Calculated properties

formula	symmetry	system	functional	remark	result
orthorhombic MgSi	Pnma	-	r2SCAN	-	D(E) averaged from about 0.4 eV below to about 0.4 eV above E_F 0.259 states/eV per atom
AlIn3Sb2Bi2	Fmm2	-	LDA	doubtful: it includes the strain energy of another functional's geometry	E_f -0.01 eV atom⁻¹
rhombohedral NbSrO2	R-3m	-	PBEsol	-	incompressibility 171 GPa
tetragonal NiRh5	P4/mmm	ε = +2% along [001], all other strain components zero	HSE06	-	lowest zone-center optical phonon frequency (negative if imaginary) 91.10 cm⁻¹